* pseudobrookite-type magnesium dititanate, (0 1 0) surface plane, 9.8 Å film: PBE average nearest-neighbor distance 1.869 Å, film thickness t from the outermost nuclear positions 9.020 Å, shortest interatomic distance d$_{min}$ 1.707 Å
* Nb3Te4 [P63/m], (0001) surface, 3.6 Å film: PBE average nearest-neighbor distance 2.752 Å, film thickness t from the outermost nuclear positions 5.133 Å, shortest interatomic distance d$_{min}$ 2.748 Å
* PbCdTe$_2$ [R3m], two-dimensional structure, 2 layers: PBE+D3(BJ) average nearest-neighbor distance 2.886 Å, out-of-plane distance between the outermost atoms 13.76 Å, average interlayer spacing 8.387 Å
* rock-salt rubidium chloride [Fm$\bar{3}$m], (0 0 1) surface plane, 19.6 Å film: PBEsol average nearest-neighbor distance 3.256 Å, film thickness t from the outermost nuclear positions 16.35 Å, shortest interatomic distance d$_{min}$ 3.239 Å
* LuRuB$_4$ [Pbam], (0 1 0) surface plane, 17.1 Å film: PBE average nearest-neighbor distance 1.956 Å, film thickness t from the outermost nuclear positions 15.58 Å, shortest interatomic distance d$_{min}$ 1.710 Å
* tetragonal CeMn₂Ge₂ (cerium manganese germanide) [I4/mmm, No. 139], (100) slab, 3.9 Å thick film: PBEsol (remark: doubtful) average nearest-neighbor distance 2.496 Å, film thickness t from the outermost nuclear positions 2.620 Å, shortest interatomic distance d$_{min}$ 2.389 Å
* BaAg$_2$SnSe$_4$ [I222], (0 1 0) surface plane, 3.9 Å film: PBE average nearest-neighbor distance 2.621 Å, film thickness t from the outermost nuclear positions 2.746 Å, shortest interatomic distance d$_{min}$ 2.507 Å
* Mg$_2$SnSiN$_4$ [I$\bar{4}$], (1 0 0) surface plane, 4.7 Å film: PBEsol average nearest-neighbor distance 1.898 Å, film thickness t from the outermost nuclear positions 2.515 Å, shortest interatomic distance d$_{min}$ 1.748 Å
* lautite (CuAsS), (1 0 0) surface plane, 22.5 Å film: r2SCAN average nearest-neighbor distance 2.259 Å, film thickness t from the outermost nuclear positions 20.93 Å, shortest interatomic distance d$_{min}$ 2.217 Å
* LaCu$_2$Si$_2$ [I4/mmm], (1 0 0) surface plane, 6.2 Å film: PBE average nearest-neighbor distance 2.543 Å, film thickness t from the outermost nuclear positions 4.352 Å, shortest interatomic distance d$_{min}$ 2.383 Å
* WSSe [Cm], two-dimensional structure, 2 layers: PBE+D3(BJ) average nearest-neighbor distance 2.451 Å, out-of-plane distance between the outermost atoms 9.576 Å, average interlayer spacing 6.209 Å
* lanthanum metal (La), (10$\bar{1}$0)-cut slab, about 10 Å thick, with Sc for the outermost La: PBEsol average nearest-neighbor distance 3.365 Å, out-of-plane distance between the outermost atoms 6.240 Å, nearest-neighbor distance between a substituted site and the rest of the film 3.293 Å
* CuCrTe$_2$ [P$\bar{4}$m2], two-dimensional structure, 1 layer: rev-vdW-DF2 average nearest-neighbor distance 2.635 Å, out-of-plane distance between the outermost atoms 3.492 Å, unit cell dimension a 3.948 Å
* Ni$_3$Cu$_3$Al$_2$ [R$\bar{3}$m], (11$\bar{2}$0) surface plane, 6.1 Å film: PBE average nearest-neighbor distance 2.446 Å, film thickness t from the outermost nuclear positions 4.133 Å, shortest interatomic distance d$_{min}$ 2.388 Å
* RuCoSi$_2$ [P2$_1$], (1 0 0) surface plane, 13.7 Å film: PBEsol average nearest-neighbor distance 2.309 Å, film thickness t from the outermost nuclear positions 12.51 Å, shortest interatomic distance d$_{min}$ 2.282 Å
* RbAuI$_3$ [C2/m], (0 1 0) surface plane, 11.8 Å film: r2SCAN average nearest-neighbor distance 2.851 Å, film thickness t from the outermost nuclear positions 11.70 Å, shortest interatomic distance d$_{min}$ 2.577 Å